DFT results

Compound & Symmetry & System & Method & Remark & Surface energy per unit area [J m-2] \\
\hline
Cd2OS & #122 & (110) slab, 7.7 Å film & vdW-DF3-opt1 & doubtful: it includes the strain energy of another functional's geometry & 0.7 \\
Y2RhSn & #11 & (010) slab, 7.7 Å film & r2SCAN+SOC & doubtful: it includes the strain energy of another functional's geometry & 1.2 \\
BaMg2As2 & #139 & (100) slab, 17.2 Å film & hybrid DFT (HSE06) & - & 0.9 \\
BiAsS3 & #62 & (001) slab, 13.0 Å film & DFT-PBEsol & - & 0.2 \\
ordered GaP0.5Sb0.5 & #12 & (010) slab, 5.5 Å film & DFT-PBEsol & - & 0.7 \\
BaLaNiRuO6 & #82 & (100) slab, 8.3 Å film & r2SCAN+rVV10 & - & 1.5 \\
CrRh3 & #187 & (11-20) slab, 6.6 Å film & DFT-PBEsol & - & 3.0 \\
Ta5RhPt4 & #123 & (101) slab, 11.1 Å film & MACE-MPA-0 (machine-learned potential) & - & 2.5 \\
Zr5Ru & #123 & (110) slab, 6.9 Å film & DFT-PBEsol & - & 1.7 \\
Nb4AlGeC2 & #187 & (11-20) slab, 4.7 Å film & DFT-PBEsol & - & 2.6 \\
FePtPdNi & #119 & (100) slab, 3.8 Å film & DFT (r2SCAN) & doubtful: it includes the strain energy of another functional's geometry & 2.0 \\
Ag4Cu & P4/mmm & (110) surface, 4.0 Å film & DFT (r2SCAN) & - & 1.1 \\
NiHfAs2 & Pnma & (001) surface, 13.0 Å film & optB88-vdW & doubtful: it includes the strain energy of another functional's geometry & 1.5 \\
YRh2Sn & P63/mmc & (10-10) surface, 7.7 Å film & hybrid DFT (HSE06) & doubtful: it includes the strain energy of another functional's geometry & 1.7 \\
Zr3FeAl3Si2 & P-62m & (10-10) surface, 17.1 Å film & DFT-PBEsol & - & 1.7 \\
Ti5MoMn6 & Immm & (001) surface, 12.5 Å film & DFT (r2SCAN) & doubtful & 1.8 \\
IrSb2 & #14 & (010) slab, 6.6 Å film & DFT-PBEsol & - & 1.2 \\
Ag2CdGeS4 & I-42m & (100) surface, 13.9 Å film & DFT-PBEsol & - & 0.7 \\
Hf2GaN & #166 & (11-20) slab, 9.5 Å film & DFT-PBEsol & - & 2.1 \\
Ta4W3Mo4 & #12 & (110) slab, 4.4 Å film & EAM (force field) & - & 2.4 \\
HfGeO4 & P21212 & (010) surface, 10.0 Å film & MS0 & doubtful: it includes the strain energy of another functional's geometry & 1.2 \\
ZrSnTe4 & #74 & (110) slab, 5.6 Å film & DFT-PBEsol & - & 0.3 \\
Ni2Si & #129 & (100) slab, 8.5 Å film & DFT (r2SCAN) & - & 2.0 \\
CoPtPdNi & #119 & (100) slab, 5.6 Å film & DFT-PBEsol & - & 2.4 \\